layered perovskite LiLaTiO₄ was studied in HSE06, where its density equals 5.02 g/cm³.
Sr₂AuIn₃ (Cm) was studied in r2SCAN, where its density equals 7.05 g/cm³, its energy above competing phases equals 20 meV/atom, its cohesive energy equals 3.03 eV/atom and its states at Fermi level equals 0.48 per eV per atom.
Zr₄TiN₅ (R-3m) was studied in r2SCAN, where its density equals 6.94 g/cm³, its energy above competing phases equals 43 meV/atom, its cohesive energy equals 7.05 eV/atom and its states at Fermi level equals 0.35 per eV per atom.
Sn₂SeS (Pmn2₁) was studied in r²SCAN+rVV10, where its density equals 5.59 g/cm³, its energy above competing phases equals 5 meV/atom and its cohesive energy equals 3.67 eV/atom.